{"compound": "otherwise H-covered Si(001)-(2×1) with an in-plane strain of +3.0%", "system": "reaction Cl* + H* → HCl(g) (recombinative desorption; both atoms leave one Si atom) with both atoms from the first of two neighbouring top atoms that aren't dimerised (SiH-Cl and SiH-H), surface supercell of 2.51 nm²", "method": "transition-state theory on rev-vdW-DF2//r²SCAN+rVV10", "remark": "r2SCAN+rVV10 missed its lab check on barriers", "log10 of the rate constant in s⁻¹ at 400 °C": -4.3, "log10 of the rate constant in s⁻¹ at 600 °C": -0.1, "log10 of the rate constant in s⁻¹ at 800 °C": 2.5, "log10 of the rate constant in s⁻¹ at 1000 °C": 4.3}
{"compound": "hydroxylated α-cristobalite SiO₂(101) with 4.9 single silanols per nm²", "system": "etch step (*O)2Si(OH)2 + H2O(g) + H2O(g) → (*O)Si(OH)3 + *OH + H2O(g) (H2O breaking the Si-O back bond, with a second H2O as the proton's relay; once the site has reacted with 1 H2O), cell area 1.63 nm²", "method": "transition-state theory on RPBE//r²SCAN+rVV10", "remark": "r2SCAN+rVV10 missed its lab check on barriers; a higher saddle may lie on the way", "log10 of the first-order rate constant in s⁻¹ for reaction of the adsorbed reactant at 25 °C": -13.4, "log10 of the first-order rate constant in s⁻¹ for reaction of the adsorbed reactant at 250 °C": -2.6, "log10 of the first-order rate constant in s⁻¹ for reaction of the adsorbed reactant at 600 °C": 3.1}